First-principles data

Ba2Ir2Ge2B (No. 12); DFT (r2SCAN); Vzz at the Ir nucleus: 8.08 ×10²¹ V/m²; asymmetry parameter η of the Ir EFG tensor: 0.14
szomolnokite (FeSO4·H2O) (No. 15), temp. 300 K; r²SCAN+U; Λ_median of heat-carrying phonons: 14 nm; median heat-carrier lifetime: 5.1 ps
stannite-type Cu2HgGeS4, point defect Cr(Cu); hybrid DFT (HSE06); E(1+/0) - E_VBM: 0.86 eV; E_CBM - E(1+/0): 0.22 eV
L21 Ru2TiGe; HSE06 + spin-orbit coupling; thermopower of the undoped material at 600 K assuming DOS-proportional scattering: 578 μV/K; thermopower of the undoped material at 900 K assuming DOS-proportional scattering: 409 μV/K
La8AuIn2 (No. 12); DFT (r2SCAN); Vzz at the Au nucleus: 11.5 ×10²¹ V/m²; asymmetry parameter η of the Au EFG tensor: 0.38; Au quadrupolar coupling magnitude: 152 MHz; highest zero-field quadrupole resonance frequency of the Au nuclei: 77.8 MHz
MgHg3Cl8 (No. 166); r²SCAN+rVV10; Vzz at the Hg nucleus: 5.99 ×10²¹ V/m²; asymmetry parameter η of the Hg EFG tensor: 0.14
AgAuCl4 (C2/c), Mn on Ag's site, in equilibrium with the phases into which the crystal would decompose; r²SCAN+rVV10 with HSE06 band edges; ΔHf (EF = E_VBM + Eg/2): 0.54 eV
stannite Cu2BeSnS4; GW (G₀W₀@r²SCAN); computed E_gap: 1.10 eV
Sc4CoRh2Au (R-3m); DFT (r2SCAN); Vzz at the Au nucleus: -1.50 ×10²¹ V/m²; asymmetry parameter η of the Au EFG tensor: 0.00; Au quadrupolar coupling magnitude: 19.8 MHz; highest zero-field quadrupole resonance frequency of the Au nuclei: 9.89 MHz
Hf3GeO8 (No. 215), point defect Hf(Ge), growth conditions giving the lowest defect formation energy; r²SCAN with HSE06 band edges (remark: further charges may be stable); formation energy at the VBM for charge state 0: 0.77 eV
rutile (titania), point defect Cl(O), growth conditions giving the lowest defect formation energy; r²SCAN with HSE06 band edges (remark: further charges may be stable); ΔHf (EF = E_VBM + Eg/2): 0.53 eV
melt-quenched amorphous Si40N40O20, point defect Va(N); hybrid DFT (HSE06) (remark: this method failed its lab check in oxides; a learned potential made the glass); standard deviation over sites of the +1/0 transition level above the valence band edge: 0.47 eV